Calculated properties

At the r²SCAN on HSE06 geometries level, Ge_{Al}–V_{Al} in AlN (aluminum nitride) (charge +1, spin 3/2, about Cs symmetry, nucleus: Al with 4 N at 1.87 to 1.89 Å, 1.88 Å from the atom with the most spin, mean of 2 alike) shows a net spin on the atom (in its Voronoi cell) of -0.002 electrons.
At the RPBE//rev-vdW-DF2 level, the reaction MoO2(acac)2* + O* → MoO2(CH3C(O)CC(CH3)O)(acac)* + OH* on Mo(110) precovered with 9.1 O per nm² (1.75 nm² cell, acac: acetylacetonate) (remark: the clean surface's cell may differ in width) shows an energy of the transition state less that on the clean surface, both relative to the gas of 2.51 eV.
At the r²SCAN on HSE06 geometries level, H_{i}–H_{i} in ZrSiO4 (space group I41/amd) (charge -1, spin 1/2, about C1 symmetry, nucleus: O with 1 Si at 1.61 Å and 2 Zr at 2.18 to 2.27 Å, 2.27 Å from the atom with the most spin) (remark: this charge is never the stable one) shows a quadrupole coupling eQVzz/h of ¹⁷O of 3.09 MHz and a net spin on the atom (in its Voronoi cell) of 0.021 electrons.
At the r2SCAN level, an O atom (bonded to 1 In and 3 Zn; to 1 In and 2 Zn without the defect; 2.68 Å from the defect) at interstitial H (charge -1; as H on metal; nearest metals Zn at 1.9 Å, In at 1.9 Å, Zn at 2.2 Å, Zn at 2.5 Å and Zn at 3.2 Å) in amorphous multicomponent oxide with In, Ga and Zn cations in a mole ratio of 1:1:4 (remark: such values missed their lab check; a learned potential made the glass; usually not the lowest form at this charge; includes a lasting rearrangement of the glass) shows a quadrupole coupling C_Q of ¹⁷O of -2.39 MHz and a field-gradient asymmetry η of 0.17.
At the r2SCAN level, the Mg atom at the [1-210]-axis symmetric tilt grain boundary on the (20-21) plane of hcp Ru (lowest-energy site, one solute atom per 0.72 nm²) shows a shortest Mg-Ru distance from the solute of 2.72 Å, a Bader charge of the Mg solute of 1.59 e and a Voronoi volume of the Mg solute of 15.4 Å³.
At the r²SCAN+rVV10//rev-vdW-DF2 level, the dissociation of adsorbed Ru(C2H5)Cl(CO)3 into adsorbed Ru(C2H4)Cl(CO)3 and H on the Al/Ru-terminated RuAl(110) surface (remark: the same calculation in rev-vdW-DF2 missed its lab check; a ligand is bound by another atom than usual; the slab's lower magnetic state isn't used) shows an activation barrier from the adsorbed reactant of 1.45 eV.
According to r²SCAN+rVV10, the band of the O-H stretch of hydrogen-bonded OH bonded to two Hf (the highest in wavenumber of 3 such; one mode per cell) at the reacting site after the step O-H* + TiCl4 → O-TiCl3* + HCl on hydroxyl-terminated monoclinic HfO2(-111) with 2.3 terminal and 2.3 bridged OH per nm² (A_cell = 1.3 nm²) (remark: such values missed their lab check in r2SCAN+rVV10; the product may have lower forms; rough for a hydrogen-bonded group) has an anharmonic wavenumber (Morse estimate) of 3375 cm-1.
According to transition-state theory on rev-vdW-DF2//r²SCAN+rVV10, the reaction N-H* + MgCp2 → N-Mg(C5H5)* + CpH (first ligand exchange) on TiN(111) where the next N layer is entirely NH (lateral cell area of 0.93 nm²) (remark: r2SCAN+rVV10 missed its lab check on barriers) has a log10 of the rate constant of crossing the barrier in s⁻¹ (from an intermediate, 100 °C) of 5.8, a log10 of the rate constant of crossing the barrier in s⁻¹ (from an intermediate, 200 °C) of 7.2, a log10 of the rate constant of crossing the barrier in s⁻¹ (from an intermediate, 300 °C) of 8.2 and a log10 of the rate constant of crossing the barrier in s⁻¹ (from an intermediate, 400 °C) of 8.8.
At the transition-state theory on HSE06-D3(BJ)//r²SCAN+rVV10 with a CCSD(T) cluster correction level, the etch step (*O)SiF3 + H(g) → *O• + SiHF3(g) (H• breaking the last Si-O back bond, from the Si side; once the site has reacted with 1 HF) on hydroxylated (0001) surface of α-quartz SiO2 with 9.7 geminal Si-OH groups per nm² (1.44 nm² slab model) (remark: this method missed its lab check on barriers; a lower path may exist; semilocal DFT tends to lower or remove radicals' barriers; the products lie above the transition state) shows a log10 of the rate of crossing the barrier in s⁻¹ (from the gas at 1 Torr, per free site, 25 °C) of -31.7, a log10 of the rate of crossing the barrier in s⁻¹ (from the gas at 1 Torr, per free site, 250 °C) of -15.9 and a log10 of the rate of crossing the barrier in s⁻¹ (from the gas at 1 Torr, per free site, 600 °C) of -7.6.
According to HSE06 on r²SCAN geometries, an O atom (bonded to 1 In, 2 Ga and 1 Zn; 2.67 Å from the defect) at an O vacancy (charge 0; the missing O was bonded to 1 In, 1 Ga and 2 Zn; nearest metals Ga at 1.5 Å, Zn at 1.7 Å, Zn at 2.1 Å, In at 2.4 Å and Zn at 3.4 Å) in amorphous In-Ga-Zn oxide (In:Ga:Zn = 4:2:3) (remark: such values missed their lab check; a learned potential made the glass; the sign means little, as η is near 1) has a quadrupole coupling C_Q of ¹⁷O of 4.20 MHz.
According to HSE06, Li_{Ga}–V_{O} in monoclinic Ga2O3 (Ga site with 6 O neighbours at a mean 2.00 Å and O site with 3 Ga neighbours at a mean 1.87 Å, magnetic moment 1 μ_B at q = -1 and 0 μ_B at q = -2, metastable configuration at q = -1) (remark: one charge is never the lowest (negative U)) has a transition level above valence band (-1/-2) of 2.57 eV and a transition level below conduction band (-1/-2) of 1.64 eV.
At the RPBE level, Y diffusion along the Σ11 (113)[1-10] symmetric tilt grain boundary in fcc Rh (remark: the same calculation in r2SCAN missed its lab check) shows a migration barrier of the pair of substitutional Y and a vacancy on Rh sites (along [1-10]) of 2.43 eV and a migration barrier of the pair of substitutional Y and a vacancy on Rh sites (along [33-2]) of 2.89 eV.
At the r2SCAN level, the nearest metal to an H on metal at an O vacancy holding one H (charge +1) in low-density a-InGaZnO4 (ρ = 4.75 g/cm³) (remark: such values missed their lab check; a learned potential made the glass; some sites include a lasting rearrangement of the glass) shows a size of the quadrupole coupling C_Q of ⁷¹Ga (mean over 13 sites where that is Ga) of 16.6 MHz, a size of the quadrupole coupling C_Q of ⁷¹Ga (lowest of 13 sites where that is Ga) of 8.2 MHz, a size of the quadrupole coupling C_Q of ⁷¹Ga (highest of 13 sites where that is Ga) of 22.1 MHz and a scatter (1σ) of the size of the quadrupole coupling C_Q of ⁷¹Ga (over 13 sites where that is Ga) of 4.0 MHz.
According to collision-limit rate theory on PBE0-D3(BJ)//ωB97X-D3(BJ), the bimolecular gas-phase exchange TiH2Br2 + SiH4 → TiH3Br + SiH3Br (remark: not checked against measurements; no saddle was found, and the real rate may be far lower; the pair may lose H2 instead) has a log10 of an upper bound on the rate constant in cm³ molecule⁻¹ s⁻¹ (100 °C, high-pressure limit) of -26.5, a log10 of an upper bound on the rate constant in cm³ molecule⁻¹ s⁻¹ (200 °C, high-pressure limit) of -22.7, a log10 of an upper bound on the rate constant in cm³ molecule⁻¹ s⁻¹ (300 °C, high-pressure limit) of -20.2 and a log10 of an upper bound on the rate constant in cm³ molecule⁻¹ s⁻¹ (400 °C, high-pressure limit) of -18.4.
According to ωB97M-V/SMD//B3LYP-D4, the aqueous SiH2(GeH3)-GeH3 + F⁻ reaction (Si–Ge cleavage, SiGe cluster model) (6 added explicit waters, c(etchant) = 1 mol/L, along the associative path) (remark: this method missed its lab check) has a Gibbs energy of the reactant complex relative to the separated reactants (25 °C) of 12.8 kJ/mol, a Gibbs energy of the first transition state relative to the separated reactants (Si-F forms, 25 °C) of 46.8 kJ/mol, a Gibbs energy of the first intermediate relative to the separated reactants (adduct, 25 °C) of 40.4 kJ/mol, a Gibbs energy of the second intermediate relative to the separated reactants (with the bond broken and a new group on the center, 25 °C) of 64.1 kJ/mol, a Gibbs energy of the third intermediate relative to the separated reactants (with the bond broken and a new group on the center, 25 °C) of 60.7 kJ/mol and a Gibbs energy of the fourth transition state relative to the separated reactants (H transfer, 25 °C) of 73.5 kJ/mol.
According to r2SCAN, CoAl intermetallic (space group Pm-3m) ([111] tensile test at a constant confining pressure of 4 GPa, other stresses relaxed, stress and strain measured from the hydrostatically compressed state) (remark: run without spin, though a magnetic state lies lower at the highest stress) has a transverse strain (perpendicular to the load and to [1-10], at 30% tensile strain) of -5.5 % and a transverse strain (perpendicular to the load and to [1-10], at 32.5% tensile strain) of -6.0 %.